Computed values

r2SCAN+rVV10 predicts that thallium indium phosphide (TlIn₃P₄) (P-43m, No. 215) has a net moment of 0.00 μB/atom.
DFT (r2SCAN) gives ruthenium iridium oxide (Ru₇IrO₁₆) (Immm, No. 71) a mean ε2 of the transitions between bands from 800 to 2500 nm of 21.5, a mean absorption of a small sphere in water from 700 to 1350 nm of 8.8 μm² per μm³ and a mean absorption of a small sphere in water from 400 to 700 nm of 20.4 μm² per μm³.
DFT (r2SCAN) predicts that ordered AgIn₀.₅Al₀.₅Te₂ (Pmn2₁, No. 31) has a bulk modulus of 43 GPa.
DFT (r2SCAN) predicts that ordered Mg₀.₅Zn₀.₅O (P3m1, No. 156) (temperature: 300) has a lattice thermal conductivity along c at 300 K by the Boltzmann equation in r2SCAN of 35.51 W/(m K).
hybrid DFT (HSE06) predicts that Bi₃S₆Sb (R-3m, No. 166) has a theoretical least direct gap of 0.98 eV.
hybrid DFT (HSE06) gives F₃H₄MgN (P-4m2, No. 115) a theoretical band gap of 9.08 eV.
hybrid DFT (HSE06) gives W2MoO9 (P2) (temperature: 300) a lattice thermal conductivity along c at 300 K by the Boltzmann equation in HSE06 of 3.41 W/(m K).
DFT (r2SCAN) gives beryllium palladium selenide (BePdSe₂) (P4₂/mmc, No. 131) a shear modulus of 26 GPa and a Young's modulus of 71 GPa.
DFT (r2SCAN) predicts that CuPSZr (P3m1, No. 156) has a volume of 18.1 Å³/atom.
DFT (r2SCAN) predicts that ordered Mg₀.₅Hg₀.₅Sb (P2₁/c, No. 14) has an energy of formation of -0.14 eV/atom.
DFT (r2SCAN) gives titanium mercury boride (Ti₅HgB₈) (Pmmm, No. 47) a phonon-limited resistivity at 300 K of 25.0 μΩ cm.
DFT (r2SCAN) gives the (130) surface of calcium tantalum oxide (Ca₂Ta₂O₇) (Imma, No. 74) (remark: perhaps lowered by a distortion) a surface energy of 1.34 J/m2.